ordered Mg0.5Cd0.5S [I4_1/amd] by GAM (remark: doubtful: it includes the strain energy of another functional's geometry) => formation energy -0.63 eV/atom